First-principles data

| Formula | Space group | System | Method | Formation energy E_f [eV] |
|---|---|---|---|---|
| La2Ru5Si4 | Fmmm | Si(i)^{×}, supercell size: 33 atoms, reference: pure elements | r²SCAN | 1.85 |
| RbBe4As3 | P4/mmm | Be(As)^{×} (8-fold site), supercell size: 64 atoms, reference: pure elements | SevenNet-l3i5 (machine-learned potential) | 1.26 |